Calculated properties

Compound	Space group	System	measured	Method	Remark	Result
Ga3AlAsSb2P	Pm, No. 6	-	-	GGA-PBEsol	without LO-TO splitting	highest Γ-point phonon frequency 403 cm⁻¹
NaZnCl3	R-3	-	-	GGA-PBEsol	-	volume 21.8 Å3/atom
AgInAu2Sn2	R3m	-	-	GGA-PBEsol	-	volume 22.8 Å3/atom
spinel Ni2GeO4	-	+2% biaxial strain in (001), no Poisson relaxation	unstrained Ni2GeO4 (cubic, Fd-3m): ordered moment 2.2 μB (for Ni, 4.2 K)	r2SCAN meta-GGA	-	largest local magnetic moment (spin contribution) 1.683 Bohr magnetons; E_strain 11.15 meV/atom; ⟨σ_∥⟩ (tension positive) 8.572 GPa
Fr2MoAuI6	Fm-3m, No. 225	-	-	GGA-PBEsol	without LO-TO splitting	highest Γ-point phonon frequency 166 cm⁻¹
YLuNb2O8	I-4, No. 82	-	-	WC	-	volume 11.9 Å3/atom
RbK2NaBr4	P2/m, No. 10	ε_biax = -1.5% in the (001) plane	-	rev-vdW-DF2	-	computed minimum direct band gap 3.944 eV
ordered Ba0.5Ca0.5As	P-6m2, No. 187	-	-	mBJ	-	electron effective mass m* 0.27 m_0
MgIn2GeO6	R3, No. 146	-	-	GGA-PBEsol	without LO-TO splitting	highest Γ-point phonon frequency 640 cm⁻¹
In2GaAs2Sb	P3m1	+0.8% uniaxial strain along [0001]	-	HSE06 hybrid DFT	-	DOS within ~0.2 eV of E_F 0.037 states/eV per atom
MgGa	R-3m	-	-	LDA (VWN)	-	DOS within ~0.2 eV of E_F 0.364 states/eV per atom; Fermi-surface average of v_F 11.71 10⁵ m/s; direction-averaged Drude plasma frequency 9.175 eV; in-plane Drude plasma frequency 9.492 eV; Drude plasma energy ħω_p along the c axis 8.504 eV; direction-averaged ρλ 7.658 10⁻¹⁶ Ω m²
Au4Al3	I4/mmm, No. 139	applied [110]–[001] shear of +5.4%	-	r2SCAN meta-GGA	-	frequency of the lowest Γ-point optical mode (negative values denote imaginary frequencies) 39.86 cm⁻¹
Mg3NbSbO8	R3m, No. 160	-	-	GGA-PBEsol	-	direction-averaged optical dielectric constant 3.703; directionally averaged long-wavelength refractive index 1.924
Mg2TiAl	F222, No. 22	-	-	r2SCAN meta-GGA	doubtful	largest local magnetic moment (spin contribution) 1.804 Bohr magnetons
GaAl4As5	R3m	-	-	r2SCAN meta-GGA	doubtful	lattice thermal conductivity parallel to c (300 K) 33.06 W/(m·K)
Sc2GeS4	C2/m, No. 12	-	-	DFT-LDA	doubtful: it includes the strain energy of another functional's geometry	formation energy per atom -1.55 eV per atom